{"formula": "amorphous InGaZnO₄ (a-InGaZnO₄)", "case": "In atom (neighbours O at 2.07, 2.11, 2.25, 2.26, 2.27 and 2.29 Å; nearest metal Zn at 3.09 Å; 3.21 Å from the defect) at interstitial H (charge +1; as a hydroxyl; nearest metals Zn at 2.5 Å, In at 2.6 Å, Ga at 3.0 Å, In at 3.0 Å and In at 3.2 Å)", "xc": "r²SCAN", "remark": "such values missed their lab check, which had only other elements; a learned potential made the glass; includes a lasting rearrangement of the glass", "C_Q (e²qQ/h) of ¹¹⁵In [MHz]": -236, "quadrupolar asymmetry parameter η_Q": 0.67}